First-principles data

crystal, case, functional, remark, average cation Bader charge in cation layer 7 (counted from the surface with the higher vacuum level) [e], average cation Bader charge in cation layer 8 (counted from the surface with the higher vacuum level) [e]
"antipolar o-Hf0.5Zr0.5O2 (011) film (Pbca, freestanding, 8 cation layers thick)", "indices defined for lattice constants 10.0, 5.2, 5.1 Å, hafnium and zirconium occupying alternate planes, double-sided adsorption with 3 H2O per side in a 73 Å² cell", r²SCAN+rVV10, not checked against measurements; sensitive to the arrangement of H, 2.67, 2.65